First-principles data

When the reaction O-WF5* + AlMe3 → O-WMeF4* + AlMe2F (ligand swap with a co-reactant; following O-H* + WF6 → O-WF5* + HF; the grafted W is bonded to one O of the surface) on alpha-cristobalite SiO₂ (101) surface, single silanol coverage 4.9 /nm² (lateral cell area of 1.63 nm²) is calculated with rev-vdW-DF2//r²SCAN+rVV10 (remark: not checked against measurements), the adsorption energy prior to reaction, negative for binding is -0.89 eV, the energy change on going from the separated reactants to the separated products is -0.35 eV, the pre-desorption reaction energy, from separated reactants to adsorbed products is -0.42 eV and the desorption energy of the gaseous product is 0.07 eV.

When the reaction Si(SiH3)4(g) + H* → Si(SiH3)3* + SiH4(g) (exchange with a surface group; the two bonds swap partners) at a surface Si atom on H-covered Si(001)-2×1 (2.36 nm² cell) is calculated with rev-vdW-DF2//r²SCAN+rVV10 (remark: not checked against measurements), the adsorption energy prior to reaction (negative values indicate binding) is -0.60 eV, the final-state energy with the by-product desorbed, referenced to the isolated reactants is -0.63 eV, the pre-desorption reaction energy E_rxn (vs. separated reactants) is -0.66 eV and the desorption energy of the gas-phase product is 0.04 eV.

When the reaction N-H* + SbCl3 → N-SbCl2* + HCl (first ligand exchange) on β-Si₃N₄(0001) substrate with reactive-site densities of 6.0 NH₂/nm² and 6.0 NH/nm² (lateral cell area of 1.50 nm²) is calculated with HSE06-D3(BJ)//r²SCAN+rVV10 (remark: not checked against measurements), the adsorption energy prior to reaction, negative for binding is -1.49 eV, the energy change on going from the separated reactants to the separated products is 0.10 eV and the reaction energy at the most stable site found, from separated reactants to separated products is 0.04 eV.

When the etch step (*Ge)GeH2F + H(g) → *Ge• + GeH3F(g) (H• breaking the last Ge-Ge back bond) on Ge(111) covered by 1 ML H (one per top Ge atom) (A = 1.25 nm² per surface cell) is calculated with HSE06-D3(BJ)//r²SCAN+rVV10 (remark: not checked against measurements), the pre-reaction adsorption energy, negative for a bound state is -0.01 eV, the energy change of reaction, separated reactants to products after desorption is -0.82 eV, the energy of the adsorbed product state with respect to the separated reactants is -1.12 eV and the product desorption energy is 0.30 eV.

When the ligand transfer F* + HBr → Br* + HF, which hands Br to a top Al atom (originally bonded to 4 F and 2 O) on non-crystalline AlOF (A = 1.39 nm² per surface cell) is calculated with RPBE//r²SCAN+rVV10 (remark: not checked against measurements; one site of one small amorphous model; the starting site has a lower form), the pre-reaction adsorption energy, negative for a bound state is 0.19 eV, the energy change of reaction, separated reactants to products after desorption is 0.49 eV, the energy of the adsorbed product state with respect to the separated reactants is 0.80 eV and the product desorption energy is -0.31 eV.

We ran rev-vdW-DF2//r²SCAN+rVV10 on the reaction O-AlMe2* + H2O → O-AlMe(OH)* + CH4 (co-reactant's ligand exchange; following O-H* + AlMe3 → O-AlMe2* + CH4; the grafted Al is bonded to one O and one OH of the surface) on hydroxylated m-HfO₂(1̄11) slab carrying 2.3 terminal OH and 2.3 bridging OH groups per square nanometre (lateral cell size 1.31 nm²) (remark: not checked against measurements) and found that its adsorption energy prior to reaction (negative values indicate binding) is -1.28 eV, its final-state energy with the by-product desorbed, referenced to the isolated reactants is -2.23 eV, its pre-desorption reaction energy E_rxn (vs. separated reactants) is -2.45 eV and its desorption energy of the gas-phase product is 0.22 eV.